Calculated properties

MACE-MPA-0+D3(BJ) (machine-learned potential) run on Ge2S3Se (P3m1) (remark: doubtful: the cell is unstable against strain in DFT) finished: elastic stiffness constant C44 = 5.85 GPa, Poisson's ratio (Hill) = 0.301
MACE-MPA-0 (machine-learned potential) run on AlB2As2P (P3m1) finished: elastic stiffness constant C44 = 30.25 GPa, Poisson's ratio (Hill) = 0.339, hardness (Vickers, empirical estimate) = 5.178 GPa, vL (polycrystal) = 5.906 km/s, polycrystalline transverse sound velocity = 2.918 km/s, Debye temperature from elastic wave velocities = 388.9 K